Calculated properties

- NbAg<sub>2</sub>Au<sub>8</sub> intermetallic in C2/m, no. 12: r²SCAN volume-normalized absorption cross section of a small nanosphere in water (400–700 nm) 12 μm²/μm³, volume-normalized absorption cross section of a small nanosphere in water (700–1350 nm) 3.1 μm²/μm³
- La<sub>7</sub>Ni<sub>3</sub> intermetallic in P6<sub>3</sub>mc, no. 186: r²SCAN volume-normalized absorption cross section of a small nanosphere in water (400–700 nm) 18 μm²/μm³, volume-normalized absorption cross section of a small nanosphere in water (700–1350 nm) 4.0 μm²/μm³
- Na<sub>2</sub>AgSnCl<sub>6</sub> (sodium silver tin chloride) in R3, no. 146: r2SCAN+rVV10 volume-normalized absorption cross section of a small nanosphere in water (400–700 nm) 4.2 μm²/μm³, volume-normalized absorption cross section of a small nanosphere in water (700–1350 nm) 2.1 μm²/μm³
- Ba<sub>10</sub>Bi<sub>4</sub>O<sub>3</sub> (barium bismuth oxide) in I4/mmm, no. 139: r2SCAN+rVV10 volume-normalized absorption cross section of a small nanosphere in water (400–700 nm) 10 μm²/μm³, volume-normalized absorption cross section of a small nanosphere in water (700–1350 nm) 10 μm²/μm³